{"formula": "gaseous ScEt3", "xc": "PBE0-D3(BJ)", "dipole moment [D]": 0.80, "highest occupied molecular orbital (HOMO) energy [eV]": -5.91, "calculated H-L gap [eV]": 5.25, "ZPE [kJ/mol]": 492.4, "S⦵(298 K) [J/(mol K)]": 465, "harmonic frequency of the strongest IR band [1/cm]": 555}
{"formula": "Cl + Kr system (two neutral atoms in free space)", "case": "lowest electronic state found, positive if the Kr end is positive", "xc": "scalar-relativistic r²SCAN", "dipole moment function μ(R) at R = 0.2 Å [D]": -1.33, "dipole moment function μ(R) at R = 0.25 Å [D]": -1.38, "dipole moment function μ(R) at R = 0.3 Å [D]": -2.53, "dipole moment function μ(R) at R = 0.35 Å [D]": -2.74, "dipole moment function μ(R) at R = 0.4 Å [D]": -1.15, "dipole moment function μ(R) at R = 0.45 Å [D]": -1.57}
{"formula": "gaseous CuCp(SMe2)", "case": "name: (cyclopentadienyl)(dimethyl sulfide)copper", "xc": "ωB97M-V without VV10//ωB97X-D3(BJ)", "dipole moment [D]": 4.94}
{"formula": "gaseous As(vinyl)2", "case": "name: divinylarsenic", "xc": "ωB97M-V without VV10//ωB97X-D3(BJ)", "dipole moment [D]": 0.81}
{"formula": "an isolated pair of neutral He and Ne atoms", "case": "lowest electronic state found, positive if the Ne end is positive", "xc": "scalar-relativistic r²SCAN", "dipole moment function μ(R) at R = 0.05 Å [D]": 0.28, "dipole moment function μ(R) at R = 0.07 Å [D]": 0.63, "dipole moment function μ(R) at R = 0.1 Å [D]": 1.32, "dipole moment function μ(R) at R = 0.125 Å [D]": 1.95, "dipole moment function μ(R) at R = 0.15 Å [D]": 2.49, "dipole moment function μ(R) at R = 0.2 Å [D]": 3.18}
{"formula": "gaseous AuCl(NH3)", "xc": "PBE0-D3(BJ)", "dipole moment [D]": 8.73, "highest occupied molecular orbital (HOMO) energy [eV]": -6.94, "calculated H-L gap [eV]": 5.58, "ZPE [kJ/mol]": 106.2, "S⦵(298 K) [J/(mol K)]": 301, "harmonic frequency of the strongest IR band [1/cm]": 1244}
{"formula": "gaseous CoCp2", "case": "name: bis(cyclopentadienyl)cobalt", "xc": "ωB97M-V without VV10//ωB97X-D3(BJ)", "remark": "a ground state's spin is unsure", "dipole moment [D]": 0.00}
{"formula": "gaseous In(iPr-amd)3", "case": "iPr-amd: N,N'-diisopropylacetamidinato", "xc": "PBE0-D3(BJ)", "dipole moment [D]": 0.11, "highest occupied molecular orbital (HOMO) energy [eV]": -5.37, "calculated H-L gap [eV]": 5.12, "ZPE [kJ/mol]": 1925.4, "S⦵(298 K) [J/(mol K)]": 981, "harmonic frequency of the strongest IR band [1/cm]": 1598}
{"formula": "gaseous [GaEt]2", "xc": "PBE0-D3(BJ)", "dipole moment [D]": 0.01, "highest occupied molecular orbital (HOMO) energy [eV]": -4.91, "calculated H-L gap [eV]": 2.66, "ZPE [kJ/mol]": 336.0, "S⦵(298 K) [J/(mol K)]": 442, "harmonic frequency of the strongest IR band [1/cm]": 3024}
{"formula": "Mo + Tc system (two neutral atoms in free space)", "case": "lowest electronic state found, positive if the Tc end is positive", "xc": "scalar-relativistic r²SCAN", "dipole moment function μ(R) at R = 1.3 Å [D]": -0.36, "dipole moment function μ(R) at R = 1.4 Å [D]": -0.37, "dipole moment function μ(R) at R = 1.5 Å [D]": -0.41, "dipole moment function μ(R) at R = 1.6 Å [D]": -0.27, "dipole moment function μ(R) at R = 1.8 Å [D]": -0.31, "dipole moment function μ(R) at R = 2 Å [D]": -0.44}
{"formula": "gaseous Ni(MeCp)H", "case": "name: hydrido(methylcyclopentadienyl)nickel", "xc": "ωB97M-V without VV10//ωB97X-D3(BJ)", "dipole moment [D]": 1.83}
{"formula": "Al + Cs system (two neutral atoms in free space)", "case": "lowest electronic state found, positive if the Cs end is positive", "xc": "scalar-relativistic r²SCAN", "dipole moment function μ(R) at R = 0.25 Å [D]": 0.40, "dipole moment function μ(R) at R = 0.3 Å [D]": -4.44, "dipole moment function μ(R) at R = 0.35 Å [D]": -3.98, "dipole moment function μ(R) at R = 0.4 Å [D]": -3.49, "dipole moment function μ(R) at R = 0.45 Å [D]": -1.46, "dipole moment function μ(R) at R = 0.5 Å [D]": -2.04}